Calculated properties

With DFT-r2SCAN, we obtain for Pt4 Si1 Sr2 Zn3 (P-4m2, No. 115) a resistivity times mean free path along worst axis of 34.5 ×10⁻¹⁶ Ω m².